CH3C(CH2)CH3 adsorbed on the Al/Sc-terminated Al3Sc(111) surface by detailed balance with unit sticking on r2SCAN+rVV10//rev-vdW-DF2 (remark: the same calculation in rev-vdW-DF2 missed its lab check on binding energies) → log10 k_des (s⁻¹) at 200 °C 9.4, log10 k_des (s⁻¹) at 300 °C 10.5, log10 k_des (s⁻¹) at 400 °C 11.2